{"formula": "Ta3Nb2Se4", "sg": "Cm, monoclinic", "xc": "r2SCAN", "mean Nb–neighbor distance (7 nearest neighbors) [angstrom]": 2.798, "mean Ta–neighbor distance (7 nearest neighbors) [angstrom]": 2.720}
{"formula": "CoNb2Se6", "sg": "C2/m, monoclinic", "xc": "r2SCAN+rVV10", "mean Nb–neighbor distance (7 nearest neighbors) [angstrom]": 2.630}
{"formula": "Ta3NbCr4B8", "sg": "Cm, monoclinic", "xc": "r2SCAN", "mean Nb–neighbor distance (7 nearest neighbors) [angstrom]": 2.342, "mean Ta–neighbor distance (7 nearest neighbors) [angstrom]": 2.342}
{"formula": "Nb3VB4", "sg": "Cm, monoclinic", "xc": "r2SCAN", "mean Nb–neighbor distance (7 nearest neighbors) [angstrom]": 2.407, "mean V–neighbor distance (7 nearest neighbors) [angstrom]": 2.382}